Compound  Space group  Case  Method  Result
In2Al2PAs3  Cmmm  under 4 GPa pressure  r2SCAN  DOS within ~0.2 eV of E_F 0.425 states/eV per atom
Cs4InCuAs2  C2/m  -  PBEsol  DOS within ~0.2 eV of E_F 0.725 states/eV per atom
intermetallic IrAgCu2Al4  P3m1  -0.8% uniaxial deformation along [0001]  r2SCAN  lattice constant a 4.203 Å; unit cell dimension c 7.780 Å; density 7.467 g/cm3; average distance from each atom to its closest neighbor 2.516 Å; distance from copper to the closest atom in its first coordination shell 2.515 Å; maximum first-shell Cu–neighbour separation r_max 3.207 Å
Au6InGe  I4/mmm  -  SevenNet-0 (machine-learned potential)  cell volume per atom 19.2 Å³/atom